Formula  Symmetry  System  Method  Result
InAs (In knock-on, strain −1%)  -  -  VASP (LDA)  displacement threshold 8.77 eV; barrier against return 0.542 eV; pair's relaxation volume -15.7 Å³
Mo2MnB4  Immm  compare: mixture  LDA  volume in LDA 8.84 Å³ per atom; formation energy in LDA -0.368 eV per atom; largest moment on an atom in LDA 1.42 μB
C: diamond with 1 Si added and 2 C removed, structure ed5408  -  -  r²SCAN  energy from the start -5.23 eV
Ca2BiF  P2_1/c  -  r2SCAN+rVV10  formation energy -2.27 eV per atom